{"formula": "AlLiO2", "sg": "P63/mmc, no. 194", "xc": "PBE", "remark": "without LO-TO splitting", "top optical phonon [cm-1]": 948}
{"formula": "ZrHfSe4", "sg": "R-3m, no. 166", "xc": "PBE", "energy of formation [eV/atom]": -1.0}
{"formula": "V3HfO8", "sg": "P-4m2, no. 115", "xc": "LDA", "net moment [μB/atom]": 0.2}
{"formula": "Tl4Pt", "sg": "Im-3m, no. 229", "case": "pressurized to 4 GPa", "xc": "PBEsol", "density of states within about 0.2 eV of the Fermi level [states/eV per atom]": 0.545}
{"formula": "GeSi13", "sg": "Cm, no. 8", "xc": "PBEsol", "lattice constant a [Å]": 12.78, "lattice constant b [Å]": 3.856, "lattice constant c [Å]": 11.56, "density [g/cm³]": 2.566, "mean distance to the nearest neighbour [Å]": 2.355, "β of the conventional cell [°]": 95.75}
{"formula": "TiHfPb2O6", "sg": "Fm-3m, no. 225", "xc": "rSCAN", "mean electron mass [m_e]": 0.84}
{"formula": "Cd8S7Se", "sg": "P3m1, no. 156", "case": "+3% strain applied along the [1-100] axis", "xc": "GLLB-SC", "calculated smallest direct gap [eV]": 1.780}
{"formula": "AgAl", "sg": "P-6m2", "case": "+0.8% biaxial strain in the (0001) plane", "xc": "LDA", "lattice constant a [Å]": 2.920, "lattice constant c [Å]": 4.299, "density [g/cm³]": 7.051, "mean distance to the nearest neighbour [Å]": 2.732, "shortest distance from Ag to its first shell of neighbours [Å]": 2.732, "longest distance from Ag to its first shell of neighbours [Å]": 2.920}